r²SCAN (VASP) predicts that oxygen on Ru(0001), after 3 L of O2 at 400 K has an incremental adsorption energy per atom for the last O atoms of -3.03 eV and a mean adsorption energy of oxygen of -3.01 eV.
BEEF-vdW (Quantum ESPRESSO) predicts that O/Mo(110) has an adsorption energy ΔE_O at θ = 1/4 ML of -4.04 eV, an O adsorption energy (θ = 1/4 → 1/2 ML) of -3.84 eV, an energy of adsorption of additional oxygen from 1/2 up to 1 monolayer coverage of -3.26 eV, an adsorption-induced work-function shift ΔΦ at θ = 1/4 ML of 0.17 eV and a surface-normal vibrational wavenumber of O at 1/4 ML of 477 cm⁻¹.